Simulation summary

Task: estimate the DFT-r2SCAN result for AgAu2Sb [R-3m, #166] (at 4.5 GPa).
Answer: lattice constant a 4.735 Å, lattice constant c 23.59 Å, density 13.57 g/cm³, mean distance to the nearest neighbour 2.844 Å and mean distance from the Au site to its first shell of neighbours 3.019 Å

Task: estimate the DFT-HSE06 result for BaTiO2S [Pm, #6] (-0.8% uniaxial strain along [010]).
Answer: calculated smallest direct gap 2.806 eV

Task: estimate the DFT-PBEsol result for VZn3 [Pm-3m, #221].
Answer: density of states within about 0.2 eV of the Fermi level 0.472 states/eV per atom, mean Fermi velocity 3.742 10⁵ m/s, shear modulus (Hill average) 75.04 GPa, Young's modulus (Hill average) 189.9 GPa, elastic constant C11 201.1 GPa and elastic constant C12 101.6 GPa

Task: estimate the PBEsol+D3(BJ) result for Ga4AsSb2P [Pm] (on the lattice of In4AsSb2P).
Answer: calculated band gap 0.0 eV

Task: estimate the PW91 result for CrNbN2 [P-6m2] (no spin) (remark: doubtful: it includes the strain energy of another functional's geometry).
Answer: energy relative to the ferromagnetic start 20.00 meV per Cr atom

Task: estimate the SevenNet-l3i5+D3(BJ) (machine-learned potential) result for InGaO3 [R-3, #148] (+2% biaxial strain in the (0001) plane, other dimensions held).
Answer: lowest optical phonon at the zone centre (negative if imaginary) 123.3 cm⁻¹

Q: What does DFT (LDA) give for HfSnSi2O8 [I-4m2, #119] (+2% biaxial strain in the (110) plane)?
A: The calculated band gap is 2.6 eV.

Task: estimate the DFT-PBEsol result for smithsonite (ZnCO3) [R-3c] (-2.4% uniaxial strain along [0001]).
Answer: calculated band gap 3.7 eV